r²SCAN+U gives cubic Ba2LuUO6 [Fm-3m, no. 225] a m*_DOS (electrons) of 13 m₀, a conduction band effective density of states N_c at 300 K of 1.2e+21 cm⁻³, a spacing of the two lowest conduction bands in the spin channel of the CBM of 0.00 eV, a hole density-of-states effective mass of 35 m₀, a hole effective density of states (Nv) at 300 K of 5.2e+21 cm⁻³ and a valence-band separation E_v1 − E_v2 within the VBM spin channel of 1.09 eV.
DFT-r2SCAN gives triclinic NaLi2PdCl6 [P1, no. 1] an E_VBM − E_VBM(opposite spin) of 0.84 eV and a spin splitting between the conduction band edges of 0.14 eV.
DFT-r2SCAN gives TaCoIrCu [F-43m] a real permittivity ε′ at 633 nm of 6.4 and an ε″(633 nm) of 22.
DFT-r2SCAN gives CrMnRhGe [F-43m] an avg. Bader charge (Cr) of 0.59 e, an avg. Bader charge (Mn) of 0.59 e, an avg. Bader charge (Rh) of -0.91 e and an avg. Bader charge (Ge) of -0.27 e.
r²SCAN shifted to the HSE06 gap predicts that trigonal CaHg(SO4)2 [P-3m1, no. 164] has a long-wavelength limit of the optical refractive index n_∞ of 1.69, a clamped-ion dielectric permittivity ε(∞) of 2.84, a n(589 nm) of 1.71, a long-wavelength birefringence of 0.094, a 589 nm birefringence of 0.105 and an Abbe's number of 41.
DFT-r2SCAN gives monoclinic ordered Ba0.5Sr0.5SO3 [C2/c, no. 15] a bulk-to-shear modulus ratio of 2.15, a P-wave velocity V_P of 4.39 km s⁻¹, a sound velocity v_T (shear mode) of 2.35 km s⁻¹, a Debye-averaged speed of sound of 2.63 km s⁻¹, a Debye temperature θ_D of 311 K and a minimum lattice thermal conductivity of 0.80 W/(m·K).
r²SCAN with spin–orbit coupling predicts that triclinic Li3BP2O8 [P-1, no. 2] has a SOC-induced valence-band spin splitting of 0.00 meV, a k-linear spin-splitting coefficient of the valence band of 0.00 eV Å, a SOC-induced conduction-band spin splitting of 0.00 meV and a SOC-induced spin-splitting parameter α (conduction band) of 0.00 eV Å.
DFT-HSE06 gives Ni3Mn2Cr(PO4)6 [P1] a calculated direct gap E_g^dir of 0.57 eV.
DFT-r2SCAN gives cubic U6Co12Ge4C [Im-3m, no. 229] a DOS at the Fermi level of 1.06 per eV per atom.
DFT-r2SCAN gives Nb2Au [I4/mmm] a reflectance at 450 nm of 56 %, a reflectance at 550 nm of 60 %, a reflectance at 633 nm of 62 % and a reflectance at 650 nm of 62 %.
DFT-HSE06 gives Cr2TiS4 [Cm] a calculated direct gap E_g^dir of 0.65 eV.
r²SCAN+U predicts that trigonal CePaMoO6 [P-31c, no. 163] has a J_s of 0.27 T.